We ran transition-state theory with Eckart tunneling on ωB97M-V//ωB97X-D3(BJ) on the gas-phase oxidative addition Ir(hfac)(CO)2 + CH4 → IrH(hfac)(CH3)(CO)2 (hfac: hexafluoroacetylacetonate) (remark: this method missed its lab check on rates; may be far slower at low pressure) and found that its log10 of the fraction of collisions leading to reaction at 100 °C (high-pressure limit) is -23.5, its log10 of the fraction of collisions leading to reaction at 200 °C (high-pressure limit) is -19.2, its log10 of the fraction of collisions leading to reaction at 300 °C (high-pressure limit) is -16.4 and its log10 of the fraction of collisions leading to reaction at 400 °C (high-pressure limit) is -14.4.
When the formation of MoH(CH3O)I4 from MoI4 and CH3OH by gas-phase oxidative addition is calculated with transition-state theory with Eckart tunneling on ωB97M-V//ωB97X-D3(BJ) (remark: this method missed its lab check on rates; spin-contaminated; needs a change of spin, so may be far slower; may be far slower at low pressure; a path in another spin may be far faster), the log₁₀ reaction probability per collision (100 °C, singlet surface, high-pressure limit) is -33.0, the log₁₀ reaction probability per collision (200 °C, singlet surface, high-pressure limit) is -27.0, the log₁₀ reaction probability per collision (300 °C, singlet surface, high-pressure limit) is -23.0 and the log₁₀ reaction probability per collision (400 °C, singlet surface, high-pressure limit) is -20.2.
When the gas-phase silylation Pt(acac)2 + SiH2Cl2 → Pt(SiHCl2)(acac) + Hacac (Hacac: acetylacetone (enol), acac: acetylacetonate) is calculated with transition-state theory with Eckart tunneling on ωB97M-V//ωB97X-D3(BJ) (remark: not checked against measurements), the log10 of the fraction of collisions leading to reaction at 100 °C (high-pressure limit) is -19.0, the log10 of the fraction of collisions leading to reaction at 200 °C (high-pressure limit) is -16.0, the log10 of the fraction of collisions leading to reaction at 300 °C (high-pressure limit) is -14.0 and the log10 of the fraction of collisions leading to reaction at 400 °C (high-pressure limit) is -12.6.
We ran transition-state theory with Eckart tunneling on ωB97M-V//ωB97X-D3(BJ) on the gas-phase protolysis W(CH3)6 + HCl → W(CH3)5Cl + CH4 (remark: this method missed its lab check on rates) and found that its log10 of the fraction of collisions leading to reaction at 100 °C (high-pressure limit) is -9.7, its log10 of the fraction of collisions leading to reaction at 200 °C (high-pressure limit) is -8.7, its log10 of the fraction of collisions leading to reaction at 300 °C (high-pressure limit) is -8.0 and its log10 of the fraction of collisions leading to reaction at 400 °C (high-pressure limit) is -7.5.
We ran transition-state theory with Eckart tunneling on ωB97M-V//ωB97X-D3(BJ) on the protonolysis reaction Sn(CH3)4 + CH3C(O)OH → Sn(CH3C(O)O)(CH3)3 + CH4 in the gas phase (remark: this method missed its lab check on rates) and found that its log10 of the fraction of collisions leading to reaction at 100 °C (high-pressure limit) is -19.2, its log10 of the fraction of collisions leading to reaction at 200 °C (high-pressure limit) is -16.3, its log10 of the fraction of collisions leading to reaction at 300 °C (high-pressure limit) is -14.4 and its log10 of the fraction of collisions leading to reaction at 400 °C (high-pressure limit) is -13.0.
When the gas-phase protolysis Ru(CH2CHCH2)2(cod) + HCOOH → Ru(CH2CHCH2)(HCOO)(cod) + CH3CHCH2 (cod: 1,5-cyclooctadiene) is calculated with transition-state theory with Eckart tunneling on ωB97M-V//ωB97X-D3(BJ) (remark: this method missed its lab check on rates; part of the path wasn't followed, so the barrier may be higher; a far lower saddle may exist), the log10 of the fraction of collisions leading to reaction at 100 °C (high-pressure limit) is -10.7, the log10 of the fraction of collisions leading to reaction at 200 °C (high-pressure limit) is -9.7, the log10 of the fraction of collisions leading to reaction at 300 °C (high-pressure limit) is -8.9 and the log10 of the fraction of collisions leading to reaction at 400 °C (high-pressure limit) is -8.4.
When the gas-phase formation of InH2(CH3) and CH4 from InH(CH3)2 and H2 by protonolysis is calculated with transition-state theory with Eckart tunneling on ωB97M-V//ωB97X-D3(BJ) (remark: this method missed its lab check on rates), the log10 of the fraction of collisions leading to reaction at 100 °C (high-pressure limit) is -22.7, the log10 of the fraction of collisions leading to reaction at 200 °C (high-pressure limit) is -18.8, the log10 of the fraction of collisions leading to reaction at 300 °C (high-pressure limit) is -16.2 and the log10 of the fraction of collisions leading to reaction at 400 °C (high-pressure limit) is -14.3.
When the gas-phase insertion reaction of GeH2 with Ta(CH3)3Cl2 giving Ta(GeH2CH3)(CH3)2Cl2 is calculated with transition-state theory with Eckart tunneling on ωB97M-V//ωB97X-D3(BJ) (remark: this method missed its lab check on rates; part of the path wasn't followed, so the barrier may be higher; overstated, as the saddle lies below the reactants; may be far slower at low pressure), the log10 of the fraction of collisions leading to reaction at 100 °C (high-pressure limit) is -3.3, the log10 of the fraction of collisions leading to reaction at 200 °C (high-pressure limit) is -3.5, the log10 of the fraction of collisions leading to reaction at 300 °C (high-pressure limit) is -3.7 and the log10 of the fraction of collisions leading to reaction at 400 °C (high-pressure limit) is -3.7.
We ran transition-state theory with Eckart tunneling on ωB97M-V//ωB97X-D3(BJ) on the gas-phase ligand exchange SiF4 + AlI3 → SiF3I + AlFI2 (remark: not checked against measurements) and found that its log10 of the fraction of collisions leading to reaction at 100 °C (high-pressure limit) is -10.6, its log10 of the fraction of collisions leading to reaction at 200 °C (high-pressure limit) is -9.5, its log10 of the fraction of collisions leading to reaction at 300 °C (high-pressure limit) is -8.7 and its log10 of the fraction of collisions leading to reaction at 400 °C (high-pressure limit) is -8.1.
We ran transition-state theory with Eckart tunneling on ωB97M-V//ωB97X-D3(BJ) on the gas-phase formation of SiI2(NH2)2 and H2 from SiHI2NH2 and NH3 by protonolysis (remark: this method missed its lab check on rates) and found that its log10 of the fraction of collisions leading to reaction at 100 °C (high-pressure limit) is -22.2, its log10 of the fraction of collisions leading to reaction at 200 °C (high-pressure limit) is -18.8, its log10 of the fraction of collisions leading to reaction at 300 °C (high-pressure limit) is -16.5 and its log10 of the fraction of collisions leading to reaction at 400 °C (high-pressure limit) is -14.8.
When the gas-phase protolysis MoH2(EtCp)2 + HI → MoH(EtCp)2I + H2 is calculated with transition-state theory with Eckart tunneling on ωB97M-V//ωB97X-D3(BJ) (remark: this method missed its lab check on rates), the log10 of the fraction of collisions leading to reaction at 100 °C (high-pressure limit) is -14.2, the log10 of the fraction of collisions leading to reaction at 200 °C (high-pressure limit) is -12.1, the log10 of the fraction of collisions leading to reaction at 300 °C (high-pressure limit) is -10.6 and the log10 of the fraction of collisions leading to reaction at 400 °C (high-pressure limit) is -9.6.
We ran transition-state theory with Eckart tunneling on ωB97M-V//ωB97X-D3(BJ) on the gas-phase formation of Re(NH2NH)F5 and HF from ReF6 and N2H4 by protonolysis (remark: this method missed its lab check on rates; strong spin-orbit coupling is left out) and found that its log10 of the fraction of collisions leading to reaction at 100 °C (high-pressure limit) is -7.9, its log10 of the fraction of collisions leading to reaction at 200 °C (high-pressure limit) is -7.5, its log10 of the fraction of collisions leading to reaction at 300 °C (high-pressure limit) is -7.3 and its log10 of the fraction of collisions leading to reaction at 400 °C (high-pressure limit) is -7.1.